First-principles data

With ωB97X-D3(BJ), we obtain for the gas-phase formation of Rh(PH2)(CO)2 and HCl from RhCl(CO)2 and PH3 by protonolysis a newly formed Rh–P bond distance in product 1 of 2.27 Å, a Mayer bond order (MBO) of the newly formed Rh–P bond in the first product of 0.99, a q_Rh (Hirshfeld, product 1) of 0.16 e, a r(H–Cl) for the bond formed in the second product of 1.28 Å and a Mayer bond order of the new H-Cl bond in the second product of 0.99.